[LAK on r2SCAN geometries] a-InGaZnO₄ (low density, 5.53 g/cc), In atom (bonded to 5 O at 2.09 to 2.13 Å), melt-quench model no. 2, without defects (remark: such values missed their lab check, which had only other elements; a learned potential made the glass): ¹¹⁵In C_Q = 197 MHz